Computed values

NbRuSi [P4/nmm] by GGA-PBEsol => DOS within ~0.2 eV of E$_F$ 0.716 states/eV per atom, shear modulus (VRH average) 87.80 GPa, Hill Young's modulus E$_H$ 232.2 GPa, elastic constant C$_{11}$ 278.3 GPa, elastic constant C$_{12}$ 176.0 GPa, elastic constant C$_{13}$ 167.6 GPa
NiAlGe [#216] by LDA => DOS within ~0.2 eV of E$_F$ 0.332 states/eV per atom, average Fermi velocity 9.138 10⁵ m/s
MgLaCu$_2$ [#166] by LDA => DOS within ~0.2 eV of E$_F$ 0.672 states/eV per atom, average Fermi velocity 4.696 10⁵ m/s
HfNbRuZn [I4/mmm], +3.38% shear strain between [001] and [110] by r²SCAN => DOS within ~0.2 eV of E$_F$ 0.679 states/eV per atom, energy difference ΔE with respect to the unstrained lattice 3.609 meV per atom, shear component of the stress tensor 2.165 GPa
TaZr$_2$MoP$_4$ [#25], on the lattice of TaNb2MoP4 by LDA => DOS within ~0.2 eV of E$_F$ 0.619 states/eV per atom
HfNbC$_2$ [#166], +3% biaxial strain in the (11-20) plane by LDA+SOC (remark: doubtful: the average over energy may be far from the value at the Fermi level itself, and can even change the other way) => DOS within ~0.2 eV of E$_F$ 0.348 states/eV per atom
Ni7Zn [Fm-3m] by OFR2 => DOS within ~0.2 eV of E$_F$ 1.121 states/eV per atom, near-E$_F$ spin polarization -65.55 %, maximum local spin moment 0.522 Bohr magnetons
TaHf$_2$MoCo$_2$ [#42] by HSE06 => DOS within ~0.2 eV of E$_F$ 0.564 states/eV per atom
CaNi$_2$GaSi [#107] by GGA-PBEsol => DOS within ~0.2 eV of E$_F$ 0.627 states/eV per atom, shear modulus (VRH average) 40.96 GPa, Hill Young's modulus E$_H$ 108.0 GPa, elastic constant C$_{11}$ 158.2 GPa, elastic constant C$_{12}$ 43.48 GPa, elastic constant C$_{13}$ 86.38 GPa
BaPtAl$_2$ [#160] by HSE06 => DOS within ~0.2 eV of E$_F$ 0.637 states/eV per atom, average Fermi velocity 3.864 10⁵ m/s
B$_{2}$CuHf$_{2}$ [Cmmm] by TPSS => DOS within ~0.2 eV of E$_F$ 0.381 states/eV per atom
Hf$_2$PdAg$_3$ [#99] by WC => DOS within ~0.2 eV of E$_F$ 0.478 states/eV per atom
Li5Ag [P-62m] by LDA => DOS within ~0.2 eV of E$_F$ 0.405 states/eV per atom
WNbCN [#51], on the lattice of TaNbCN by r²SCAN => DOS within ~0.2 eV of E$_F$ 0.245 states/eV per atom
Pd$_3$Cu [#221] by HSE06 => DOS within ~0.2 eV of E$_F$ 0.688 states/eV per atom
TaMoAs$_2$ [#44], +1% biaxial strain in the (100) plane by GGA-PBEsol => DOS within ~0.2 eV of E$_F$ 0.372 states/eV per atom, average Fermi velocity 4.596 10⁵ m/s, ħω_p (directional average) 3.655 eV, directionally averaged resistivity–mean free path product 18.34 10⁻¹⁶ Ω m², energy difference ΔE with respect to the unstrained lattice 3.105 meV per atom, average in-plane normal stress (+ tensile, − compressive) 2.970 GPa
Si$_2$Ge$_3$C [#44], at 10 GPa by r²SCAN => DOS within ~0.2 eV of E$_F$ 0.029 states/eV per atom
WAl$_3$ [#221] by r²SCAN => DOS within ~0.2 eV of E$_F$ 0.716 states/eV per atom, average Fermi velocity 4.305 10⁵ m/s
ScPdSi [#194], on the lattice of LaPdSi by GGA-PBEsol => DOS within ~0.2 eV of E$_F$ 0.891 states/eV per atom, ħω_p (directional average) 4.617 eV, in-plane Drude plasma frequency 5.260 eV, unscreened plasma frequency along c 2.936 eV, directionally averaged resistivity–mean free path product 12.41 10⁻¹⁶ Ω m², ρ$_{0λ}$ within the basal plane 10.42 10⁻¹⁶ Ω m²
FeB-type TiSi [#62] by HSE06 => DOS within ~0.2 eV of E$_F$ 0.206 states/eV per atom
AlPt$_2$In [#63] by GGA-PBEsol => DOS within ~0.2 eV of E$_F$ 0.266 states/eV per atom, shear modulus (VRH average) 51.90 GPa, Hill Young's modulus E$_H$ 138.5 GPa, ν (Hill average) 0.334, v$_L$ (polycrystal) 4.028 km/s, S-wave velocity of the polycrystalline material 2.011 km/s
Zr$_2$Co$_2$Ag [#71], -0.75% biaxial strain in the (001) plane by HSE06 (remark: doubtful: it relaxed to a cell whose proportions differ from the given one's by over 8%) => DOS within ~0.2 eV of E$_F$ 0.527 states/eV per atom, near-E$_F$ spin polarization -5.53 %, maximum local spin moment 1.702 Bohr magnetons, energy difference ΔE with respect to the unstrained lattice 1.030 meV per atom, average in-plane normal stress (+ tensile, − compressive) -1.280 GPa
TiCuAl5 [P4/mmm] by GGA-PBEsol => DOS within ~0.2 eV of E$_F$ 0.594 states/eV per atom
Ta$_2$Co$_3$Cu [#166], +2.25% shear strain between [0001] and [1-100] by HSE06 => DOS within ~0.2 eV of E$_F$ 0.346 states/eV per atom, energy difference ΔE with respect to the unstrained lattice 2.274 meV per atom, shear component of the stress tensor 2.546 GPa
MgSc$_2$CSn [#123] by r²SCAN => DOS within ~0.2 eV of E$_F$ 0.106 states/eV per atom, ħω_p (directional average) 2.002 eV, in-plane Drude plasma frequency 1.849 eV, unscreened plasma frequency along c 2.276 eV, directionally averaged resistivity–mean free path product 67.55 10⁻¹⁶ Ω m², ρ$_{0λ}$ within the basal plane 77.61 10⁻¹⁶ Ω m²
RuAu3 [P-6m2] by HSE06 => DOS within ~0.2 eV of E$_F$ 0.411 states/eV per atom, near-E$_F$ spin polarization -21.77 %, maximum local spin moment 1.981 Bohr magnetons
PtSeTe [#164], -2.25% uniaxial strain along [1-100], other dimensions held by HSE06+D3(BJ) => DOS within ~0.2 eV of E$_F$ 0.272 states/eV per atom, energy difference ΔE with respect to the unstrained lattice 7.468 meV per atom, σ$_{uniaxial}$ (tensile > 0) -5.153 GPa
Mn$_2$InAl [#123] by WC => DOS within ~0.2 eV of E$_F$ 0.414 states/eV per atom, average Fermi velocity 4.334 10⁵ m/s, near-E$_F$ spin polarization -20.97 %, maximum local spin moment 2.397 Bohr magnetons
PdNi$_2$AgSn$_2$ [#65], +0.8% biaxial strain in the (100) plane by HSE06 => DOS within ~0.2 eV of E$_F$ 0.411 states/eV per atom, energy difference ΔE with respect to the unstrained lattice 0.950 meV per atom, average in-plane normal stress (+ tensile, − compressive) 1.047 GPa
TiVS2Se2 [P-3m1] by r²SCAN+D3(BJ) => DOS within ~0.2 eV of E$_F$ 0.341 states/eV per atom, near-E$_F$ spin polarization 51.43 %, maximum local spin moment 1.248 Bohr magnetons
CMo$_2$ [#164], -0.75% biaxial strain in the (10-10) plane by mBEEF => DOS within ~0.2 eV of E$_F$ 0.441 states/eV per atom, average Fermi velocity 6.748 10⁵ m/s, energy difference ΔE with respect to the unstrained lattice 2.599 meV per atom, average in-plane normal stress (+ tensile, − compressive) -4.475 GPa
RuAgZn$_2$ [#123] by vdW-DF3-opt1 => DOS within ~0.2 eV of E$_F$ 0.402 states/eV per atom, average Fermi velocity 4.519 10⁵ m/s